Calculations on H2O adsorbed on bare C(100)-(2×1), symmetric-dimer reconstruction (coverage 0.99 per nm², reacted: split into OH (on C) and H (on C), 1 O-H bond opened) with HSE06-D3//r2SCAN+rVV10 (remark: the same calculation in r2SCAN+rVV10 missed its lab check; other products may be lower) yield a reactive adsorption energy from the gas (negative if exothermic) of -3.33 eV.
With ωB97M-V//ωB97X-D3(BJ), we obtain for gaseous Ti(SiCl3)Cl3 (name: trichloro(trichlorosilyl)titanium) a Ti 3d share of the orbital emptied by vertical ionization of 36 %, a Cl 3p share of the orbital emptied by vertical ionization of 36 %, a Si 3p share of the orbital emptied by vertical ionization of 13 %, a Si 3s share of the orbital emptied by vertical ionization of 6 %, a Ti 4s share of the orbital emptied by vertical ionization of 5 % and a share of the orbital emptied by vertical ionization that lies outside the free atoms' occupied shells of 5 %.
Calculations on the gas-phase dissociative ionization e⁻ + BF3(NCMe) → BF2(NCMe)⁺ + F + 2 e⁻ (NCMe: acetonitrile) with ωB97M-V//ωB97X-D3(BJ) (remark: not checked against measurements) yield a thermochemical threshold energy at 0 K of 12.25 eV.
Calculations on the oxygen vacancy (V_O) in A-La2O3 (on the O site with 4 La neighbours at a mean 2.39 Å, net spin 1 μB at charge -1 and 2 μB at charge -2, in a metastable form at charge -1) with DFT-HSE06 (remark: one charge is never the lowest (negative U); the spin is unsure; such barriers missed their lab check, and real ones can be far lower) yield a classical capture barrier from the configuration-coordinate curves (electron capture at charge -1) of 0.04 eV and a Marcus capture barrier (electron capture at charge -1) of 0.03 eV.
Calculations on selenium atom replacing sulfur in a free-standing GaS monolayer with DFT-HSE06 (remark: a lower bound, as the guest's own compounds aren't counted; not checked against measurements) yield a formation energy when neutral (Ga-rich, with Se from solid Se) of -1.39 eV and a formation energy when neutral (S-rich, with Se from solid Se) of 0.16 eV.
Calculations on interstitial hafnium (Hf_i) in monoclinic HfO2 (net spin 0 μB at charge +2 and 1 μB at charge +1) with DD-r2SCAN (remark: a lower electronic state was found; the host also self-traps holes; such values missed their lab check) yield an emission width at 0 K (hole capture at charge +1) of 0.46 eV.
Calculations on Hg on Cd's site at the I2 stacking fault on (0001) in CdS in P63mc (charge 0) with HSE06 on r2SCAN geometries (remark: not checked against measurements) yield a segregation energy (on the site nearest the fault plane, negative if bound) of -0.010 eV.
Calculations on an isolated N⁰–Au⁰ atom pair (lowest electronic state found, relative to the separate atoms) with scalar-relativistic ωB97M-V (remark: not checked against measurements) yield an interaction energy (0.5 Å apart) of 857.6 eV, an interaction energy (0.6 Å apart) of 472.1 eV, an interaction energy (0.7 Å apart) of 264.7 eV, an interaction energy (0.8 Å apart) of 152.1 eV, an interaction energy (0.9 Å apart) of 89.30 eV and an interaction energy (1 Å apart) of 52.78 eV.
With HSE06 at r2SCAN's lattice, we obtain for the hafnium-hydrogen pair (Hf_Al–H_i) in sapphire (Al2O3) (charge -1, C1 but nearly C3 symmetry) a bond length H-Al (at the defect) of 1.689 Å.
With optB88-vdW//rev-vdW-DF2, we obtain for the elementary step SiI4* + * → SiI3* + I* on C54-TiSi2(111) with Si termination (remark: the same calculation in rev-vdW-DF2 missed its lab check; the saddle is mainly another motion than the bond's breaking) an activation barrier from the adsorbed reactant of 0.09 eV and an energy of the transition state relative to the gas-phase reactant of -0.79 eV.
Calculations on BaRu3Sn6 in Cmcm (r2SCAN structure, axes c < a < b) with DFT-PBEsol yield a mean Fermi velocity of 3.86 ×10⁵ m/s.
With DFT-PBEsol, we obtain for the vacancy left by a missing Sc atom in the Sc-terminated (100) surface of C15 Al2Sc (ideal cut, lowest-energy termination) (remark: the same calculation in r2SCAN missed its lab check on pure metals' adatoms; uses lower magnetic states in which it wasn't relaxed; this ideal face wouldn't be stable in equilibrium) a migration barrier (along the faster of two perpendicular surface axes) of 2.04 eV and a migration barrier (along the slower of two perpendicular surface axes) of 3.05 eV.
With DFT-r2SCAN, we obtain for the carbon-fluorine pair (C_Si–F_O) in low quartz (SiO2) (charge -1, C1 symmetry, atom: the defect's C, with 3 O and 1 Si as neighbours) an on-site force constant (stiffest axis, with all other atoms held) of 36.3 eV/Å², an on-site force constant (middle axis, with all other atoms held) of 31.8 eV/Å² and an on-site force constant (softest axis, with all other atoms held) of 21.3 eV/Å².
With LAK, we obtain for O on N's site in a stack of monoclinic ZrO2(010) between TiN(001) electrodes (4.2 Å inside the electrode from interface 1, at a site bonded to 6 Ti, 9.2×10¹³ per cm²) (remark: one site in one model; not checked against measurements) a formation energy at the electrode's Fermi level (against O2 molecules and N2 molecules) of -1.84 eV.
With ωB97M-V//ωB97X-D3(BJ), we obtain for gas-phase CH2CHO fragmenting into CHCHO and atomic hydrogen (parent molecule: vinoxy radical) (remark: not checked against measurements; a species has a lower, rearranged form) a bond dissociation energy at 0 K of 4.70 eV.
With ωB97M-V//ωB97X-D3(BJ), we obtain for dissociative electron capture by gaseous RhI3 to give RhI2 + I⁻ (remark: not checked against measurements; the double hybrid and the other functionals disagree; a ground state's spin is unsure) a thermochemical threshold energy at 0 K of -1.52 eV.